Simulation summary

Task: estimate the DFT (LDA) result for a 2D sheet of MnV2Br6 (C2/m) (2L) (remark: not the ground state).
Answer: net magnetization 1.22 μ_B/atom

Q: What does DFT (r2SCAN) give for neptunium diantimonide (Cmce)?
A: The net magnetization is 1.24 μ_B/atom.

Task: estimate the DFT (PBEsol) result for the (001) surface of CaMnF6 (Fm-3m) (12.1 Å film).
Answer: net magnetization 0.38 μ_B/atom

Task: estimate the hybrid DFT (HSE06) result for a PdCo2Si2(1 0 0) slab (P4/mbm) (t_film = 6.6 Å).
Answer: net magnetization 0.53 μ_B/atom

Task: estimate the hybrid DFT (HSE06) result for a SnRuMn2(1 1 0) slab (F-43m) (t_film = 8.6 Å).
Answer: net magnetization 2.08 μ_B/atom

Q: What does HSE03 give for a VZrS4(0 1 0) slab (Pc) (t_film = 6.0 Å)?
A: The net magnetization is 0.17 μ_B/atom.

Task: estimate the hybrid DFT (HSE06) result for the (311) surface of L12 Fe3Pt (Pm-3m) (5.5 Å film).
Answer: net magnetization 2.57 μ_B/atom

Task: estimate the BEEF-vdW result for CoGaGe (P4/nmm).
Answer: net magnetization 0.17 μ_B/atom

Task: estimate the WC result for a (0001) surface slab of Co4Fe (~8 Å thick ({111} of the parent cubic lattice), outermost Co replaced by Mn).
Answer: net magnetization 2.32 μ_B/atom

Q: What does BEEF-vdW give for a NbVO4(0 0 1) slab (I41/a) (t_film = 10.1 Å)?
A: The net magnetization is 0.33 μ_B/atom.

Q: What does DFT (LDA) give for Co5Si (P4/mmm)?
A: The net magnetization is 0.98 μ_B/atom.

Task: estimate the sX-LDA result for a FeFr3F6(1 1 0) slab (Fm-3m) (t_film = 6.8 Å).
Answer: net magnetization 0.50 μ_B/atom

Q: What does DFT (LDA) give for AlMnCrTi (F-43m)?
A: The net magnetization is 0.89 μ_B/atom.

Task: estimate the hybrid DFT (HSE06) result for EuFCl (P4/nmm).
Answer: net magnetization 2.33 μ_B/atom

Task: estimate the DFT (PBEsol) result for the (100) surface of Sr2Cu2CoO2Se2 (I4/mmm) (3.9 Å film).
Answer: net magnetization 0.29 μ_B/atom

Q: What does DFT (LDA) give for the (101) surface of Fe3B2 (P4/mbm) (7.5 Å film)?
A: The net magnetization is 0.97 μ_B/atom.

Task: estimate the AM05 result for the (10-10) surface of CrRhAs (P-62m) (22.1 Å film) (remark: not the ground state).
Answer: net magnetization 1.19 μ_B/atom

Q: What does TM give for a (001) surface slab of Pd4Cr (thickness ≈ 8 Å) (remark: not the ground state)?
A: The net magnetization is 0.68 μ_B/atom.

Q: What does PBEsol+SOC give for TmMg (Pm-3m)?
A: The net magnetization is 0.54 μ_B/atom.

Q: What does DFT (r2SCAN) give for the (11-20) surface of Ba2RhNi (R3m) (8.5 Å film)?
A: The net magnetization is 0.32 μ_B/atom.

Task: estimate the DFT (r2SCAN) result for a NiCo2Ir(11-20) slab (P-6m2) (t_film = 6.5 Å).
Answer: net magnetization 1.37 μ_B/atom

Task: estimate the BEEF-vdW result for Fe3LaCa2O9 (P-3m1).
Answer: net magnetization 0.66 μ_B/atom

Q: What does DFT (r2SCAN) give for Cd2Ho (P6/mmm)?
A: The net magnetization is 1.36 μ_B/atom.

Q: What does r2SCAN+rVV10 give for a CoCr2B2(1 0 1) slab (P4/mbm) (t_film = 5.2 Å)?
A: The net magnetization is 1.02 μ_B/atom.